Calculated properties

RPBE//rev-vdW-DF2 gives the reaction CH3CH2CH2* → CH3CHCH2* + H* on Ni-terminated δ-Ni2Si(100) (axes b < a < c) (remark: not checked against measurements) a ΔE of reaction with adsorbates at infinite separation of -0.18 eV.
scalar-relativistic r2SCAN gives an isolated pair of neutral Sc and Pb atoms (lowest electronic state found, spin-unrestricted) a ⟨S^2⟩ at 0.7 Å separation of 3.77, a ⟨S^2⟩ at 0.8 Å separation of 3.76, a ⟨S^2⟩ at 0.9 Å separation of 3.76, a ⟨S^2⟩ at 1 Å separation of 3.76, a ⟨S^2⟩ at 1.1 Å separation of 3.76 and a ⟨S^2⟩ at 1.2 Å separation of 0.75.
r2SCAN+rVV10//rev-vdW-DF2 predicts that Al(CH3CH(CH2)CH3)Cl2(ad) dissociation to AlCl2(ad) + CH3CH(CH2)CH3(ad) over Al3Ti(110) (Al termination) (remark: this method puts whole depositions too far uphill) has a ΔE of reaction with adsorbates at infinite separation of 0.41 eV.
rev-vdW-DF2 gives a 2-atom Mo cluster on monolayer WS2 (unreacted with the surface) (remark: the same calculation in r2SCAN+rVV10 missed its lab check) an energy of the heaped or upright form less the flat-lying form of 0.28 eV.
ωB97M-V//ωB97X-D3(BJ) predicts that gaseous AsCl3 (name: arsenic trichloride) (remark: not checked against measurements) has an adiabatic ionization energy (AIE) of 10.36 eV, an adiabatic electron affinity of 1.77 eV and an E(neutral) − E(anion) at the anion's equilibrium geometry of 3.92 eV.
DFT (r2SCAN) predicts that a Zn atom (bonded to 4 O; 3.68 Å from the defect) at an O vacancy (charge 0; the missing O was bonded to 3 In; nearest metals In at 1.6 Å, In at 2.0 Å, In at 2.3 Å, In at 3.6 Å and In at 3.6 Å) in amorphous In-Zn-O with In:Zn = 2:1 (remark: such values missed their lab check; a learned potential made the glass; it may ionize in a larger cell) has a C_Q (e²qQ/h) of ⁶⁷Zn of 24.7 MHz and an asymmetry parameter of the nuclear quadrupole interaction of 0.58.
r2SCAN with semicore states gives an O atom (bonded to 2 In and 1 Ga at 1.84 to 2.15 Å) in a-In–Ga–Zn–O with cation ratio In:Ga:Zn = 2:1:1 (non-defective cell, melt-quench realization 3) (remark: such values missed their lab check; a learned potential made the glass) a NQCC C_Q for ¹⁷O of 5.75 MHz.
r2SCAN+rVV10 gives a surface N atom (bonded to H and 2 Si, and to Si of the adsorbate; 1.0 Å below the adsorbate-free surface's top heavy atom) beside intact adsorbed SiH2I2 on a-Si3N4 surface at coverages of 4.3 nm⁻² for NH2 and 4.3 nm⁻² for NH (0.86 nm⁻² coverage) (remark: one small patch, and a learned potential made the glass; the surface is metastable, as it has a lower form; partly dissociated, with a bond stretched by over 18%) an interatomic distance between bonded N and H atoms of 1.03 Å, a distance from N to its nearest bonded Si neighbour of 1.84 Å, a largest bonded N–Si distance of 1.86 Å and an interatomic distance of the N-Si bond (substrate to adsorbate) of 1.88 Å.
HSE06 on r2SCAN geometries gives an O atom (bonded to 2 Ga and 1 Zn at 1.83 to 1.90 Å) in amorphous InGaZnO4 (cooled at 3 K/ps) (defect-free, quenched sample 5) (remark: such values missed their lab check; a learned potential made the glass) a NQCC C_Q for ¹⁷O of 5.13 MHz.
r2SCAN+rVV10 gives the reaction Hf-O + HCl → Hf-Cl + H-O of one molecule with one Hf-O bond in HfO2 in non-crystalline form (attack on the Hf of one HfO7 unit, at a 1.92 Å bond selected for a low-lying TS and product, leaving O shared by 2 Hf at an angle of 113°) (remark: a learned potential made the glass; other bonds change too; the molecule falls apart with no barrier; the attacked bond doesn't fully break) a zero-point vibrational energy correction to the reaction energy (isolated molecule and bare glass as reactants) of 0.16 eV.
transition-state theory on r2SCAN-D4//PBE0-D3(BJ) gives the gas-phase reaction AlHMe2 + HF → AlHMeF + CH4 (remark: not checked against measurements; the reactants first form a complex; the barrier from the reactants' complex may be much higher; at the collision or kT/h limit) a decadic logarithm of the rate per molecule (s⁻¹) at T = 200 °C with 100 Pa of the co-reactant of 7.0.
DFT (r2SCAN) gives a Zn atom (neighbours O at 1.94, 1.99, 2.07 and 2.08 Å; H at 1.86 Å; nearest metal Zn at 2.90 Å; 1.86 Å from the defect) at an O vacancy holding two H (charge +1; as two H on metals; the missing O was bonded to 1 Ga and 2 Zn; nearest metals Ga at 1.9 Å, Zn at 2.0 Å, Zn at 2.2 Å, Zn at 3.2 Å and Ga at 3.3 Å) in a-In–Ga–Zn–O with cation ratio In:Ga:Zn = 1:1:2 (remark: a learned potential made the glass; the structure isn't a minimum in HSE06; this form is never the stable one in HSE06) a l = 0 component of the spin population in the atom's PAW augmentation sphere of -0.007 electrons, a p-projected spin density integrated over the atomic PAW sphere of 0.000 electrons and a d-orbital spin population in the atom's PAW sphere of 0.051 electrons.
rev-vdW-DF2 gives splitting of CHCHC* into co-products CHC* and CH* on the (211) face of iridium (remark: not checked against measurements) a ΔE of reaction with adsorbates at infinite separation of -0.16 eV.
HSE06 on r2SCAN geometries (VASP) predicts that K_i at the (111) ESF in elemental silicon [Fd-3m, No. 227] (charge q = +1, vs. its ground-state bulk site) (remark: not checked against measurements) has a relative energy of the site adjacent to 10 silicon atoms at a distance of 0.4 Å from the middle of the fault of 0.003 eV and a relative energy of the site adjacent to 6 silicon atoms at a distance of 3.1 Å from the middle of the fault of -1.561 eV.
rev-vdW-DF2 gives atomic H adsorbed on Ni/Si-terminated NiSi(111) precovered with 2.6 H per nm² (1.54 nm² cell) (remark: this method missed its lab check on clean surfaces; the layer rearranges into a higher form than its reference, and a lower one may exist; the clean surface's cell may differ in width) a ΔΔE_ads vs. clean surface (positive = weaker binding) of 0.39 eV.
ωB97X-D3(BJ) gives gaseous SiMe2I⁺ (singlet, cation of: iododimethylsilicon) a Si Hirshfeld charge of 0.58 e, a Hirshfeld charge per methyl ligand of 0.10 e and an I Hirshfeld charge of 0.21 e.